{"formula": "211 MAX phase AlV2C", "case": "element: O", "xc": "the filling of voids (a learned potential's choice of filling)", "inserted O per f.u.": 2}